Simulation summary

| compound | symmetry | case | theory | result |
|---|---|---|---|---|
| In6MoO12 | R-3 | - | r2SCAN | ε_elec from r2SCAN 5.19 |
| Ba5SiI4 | I4/m | - | r²SCAN, from the Fermi surface | average Drude plasma frequency 2.75 eV |
| Nb2C (01-13) surface | P-3m1, #164 | - | r2SCAN | surface energy 2.8 J m⁻² |
| Rh2InAs | P2_1, #4 | - | r²SCAN+rVV10, with independent particles | film extinction coefficient at 193 nm 2.35; refractive index n of the film at 193 nm 1.87 |
| AgCuCdSiSe4 | I-4, #82 | - | r²SCAN, of the electrons alone, at long wavelengths | optical birefringence 0.000; refractive index 2.844 |
| MgZr4C3 | P6_3/mmc, #194 | NSP calculation | r2SCAN | theoretical density 5.45 g cm⁻³; cohesive energy E_c 6.70 eV/atom; DOS(E_F) 0.323 per eV per atom |
| Bi3Se2S2 | C2/m, #12 | - | r2SCAN | calculated bandgap 0.0 eV |
| MgV4S8 | F-43m, #216 | - | time-dependent LDA | energy loss at the strongest EEL peak by time-dependent density functional theory 21.5 eV |
| HfTi3C4 | Pm-3m | - | r2SCAN | CIELAB a* − b* -1.0 |
| Ba2CaSn2N2 | P2_1/m, #11 | - | r2SCAN | electrical resistivity due to phonon scattering at 300 K along the least resistive direction 19.51 uOhm cm |
| Sc2NiS | R-3m, #166 | - | r2SCAN | rigidity modulus 42 GPa; Young's modulus 109 GPa |
| ScInTe3 | Cmc2_1, #36 | - | r²SCAN+rVV10, averaged at 300 K | average hole effective mass 0.56 m₀ |
| CoNbO4 | C2/m, #12 | - | HSE06 | calculated E_g^dir 3.36 eV; calculated E_gap with SO coupling 3.37 eV |
| Sb2TeSe2 | R-3m, #166 | - | AMSET without the carriers' screening of phonons (r²SCAN's bands fitted to HSE06's, with spin-orbit coupling) | POP share of the total electron scattering rate at 300 K (pure crystal) 97 %; best-to-worst-axis S²σ ratio at 300 K from AMSET, at the electron concentration that maximizes the best-axis S²σ 2.0; peak n-type thermoelectric power factor S²σ at 300 K along the most favorable axis, from AMSET 19.0 μW/(cm K²); AMSET n-type conductivity at 300 K for n = 10¹⁹ cm⁻³ 578 S/cm; AMSET-calculated mobility at 300 K for an electron concentration of 10¹⁹ cm⁻³ 361 cm² V⁻¹ s⁻¹ |
| Ca3Al3N5 | P-1, #2 | - | r2SCAN | rigidity modulus 65 GPa; Young's modulus 165 GPa |
| ordered Mg0.8Cd0.2Se | I-4, #82 | temperature: 300 | r2SCAN | c-axis lattice thermal conductivity at 300 K from the Boltzmann transport equation with r2SCAN 7.30 W/(m·K) |
| Li12Mg6Ga | R-3 | - | r²SCAN+rVV10 | magnetic moment per atom 0.0 μ_B/atom |
| Sr2AuSb | Fm-3m, #225 | - | HSE06 with independent particles, at long wavelengths | static birefringence Δn (HSE06, IPA) 0.000; static refractive index (HSE06, independent-particle approximation) 4.33 |
| ZnAlAsSe | R3m, #160 | - | r²SCANh | V/N 23 A^3/atom |
| LaYO2(O2) | Cm, #8 | - | first-order quasi-harmonic phonons in HSE06 (with r²SCAN's k-mesh correction) | V(300 K) from first-order QHA with HSE06 14.23 A^3/atom; fraction of the positive contribution to thermal expansion canceled by modes with negative Grüneisen parameters at 300 K (HSE06) 0.00 % |
| YAu6Si2 | P4/mmm, #123 | - | r2SCAN | V/N 18 A^3/atom |
| SnTaS2 | P6_3/mmc, #194 | - | r2SCAN | transport spin polarisation P_t (negative for minority spin) 0.00 %; lowest plasma frequency ω_p along any direction 2.52 eV; maximum directional plasma frequency ω_p,max 5.01 eV; ρλ product 25.2 10⁻¹⁶ Ω m²; ρλ along the best axis 19.3 10⁻¹⁶ Ω m²; ρ × λ (worst-case axis) 65.8 10⁻¹⁶ Ω m² |
| Mg2InPN4 | Pmn2_1, #31 | - | r2SCAN | maximum thickness-mode coupling k_t² for longitudinal bulk acoustic waves 5.6 %; maximum longitudinal piezoelectric coefficient d_33 6.1 pC/N; largest e_33 over all crystal orientations 1.23 C/m²; largest thin-film transverse piezoelectric coefficient e31,f 1.02 C/m²; maximum piezoelectric voltage constant g_33 61.5 mV m/N; largest ratio of the squared effective piezoelectric coefficient e31,f to the absolute permittivity 11.1 GPa |
| NaInS2 | I-42d, #122 | - | AMSET without the carriers' screening of phonons (r²SCAN's bands fitted to HSE06's, with spin-orbit coupling) | μ_e (AMSET, 900 K) 15 cm² V⁻¹ s⁻¹; peak n-type thermoelectric power factor S²σ at 900 K from AMSET 2.7 μW/(cm K²); Seebeck coefficient calculated with AMSET at 900 K and an electron concentration of 10¹⁹ cm⁻³ -286 μV K⁻¹; peak n-type ZT at 900 K with an assumed lattice thermal conductivity 0.21; electron mobility μ_e at 900 K along the second-highest-mobility axis (AMSET) 14 cm² V⁻¹ s⁻¹; electron POP scattering rate at 900 K (undoped crystal) 309.3 per ps |